First-principles data

SnSeO4 (space group Pnma) was studied in r2SCAN+rVV10, where its average electron effective mass equals 0.90 m_0.

Within PBE+D3(BJ), trigonal Sn2SSe3 (space group P-3m1, #164) (-2% uniaxial strain along [1-100]) is found to have an average electron effective mass of 0.29 m_0.

monoclinic CdHg5Te6 (space group C2, #5) was studied in GLLB-SC, where its average electron effective mass equals 0.29 m_0.

orthorhombic ScPb2NbO6 (space group Pmm2, #25) (+1.6% uniaxial strain along [010], other dimensions held) was studied in DFT (r2SCAN) (remark: doubtful), where its average electron effective mass equals 1.05 m_0.

Sr2HfZrO6 (space group P4/m) was studied in DFT (r2SCAN), where its average electron effective mass equals 0.53 m_0.

Within DFT (PBEsol), tetragonal Na3V6N11 (space group P4bm, #100) is found to have an average electron effective mass of 1.41 m_0.

cubic CsTlF3 (space group Fm-3m, #225) was studied in vdW-DF2, where its average electron effective mass equals 0.62 m_0.

tetragonal KScZr2O6 (space group I-42m, #121) was studied in DFT (PBEsol) (remark: doubtful), where its average electron effective mass equals 2.10 m_0.

triclinic Sc2GaAl3N6 (space group P-1, #2) was studied in DFT (PBEsol), where its average electron effective mass equals 0.32 m_0.

Within DFT (PBE), Al3As2Sb (space group I-4m2) is found to have an average electron effective mass of 0.11 m_0.

Within DFT (PBE), calcite-type GaBO3 (space group R-3c) is found to have an average electron effective mass of 0.58 m_0.

Within GLLB-SC, KAlSiO4 (space group P31c) (-3% biaxial strain in the (0001) plane) is found to have an average electron effective mass of 0.53 m_0.

monoclinic MgIn2S2Se2 (space group C2, #5) was studied in DFT (PBEsol), where its average electron effective mass equals 0.18 m_0.

A nanosheet of Zr2S3Se was studied in GFN1-xTB (tight binding) (remark: doubtful), where its average electron effective mass equals 6.73 m_0.

monoclinic YScAlN3 (space group Cm, #8) (+3% uniaxial strain along [010]) was studied in DFT (LDA) (remark: doubtful: the gap is so narrow that the bands may be inverted), where its average electron effective mass equals 0.29 m_0.

orthorhombic Y3GeN3O2 (space group Fmm2, #42) was studied in revTPSS, where its average electron effective mass equals 0.68 m_0.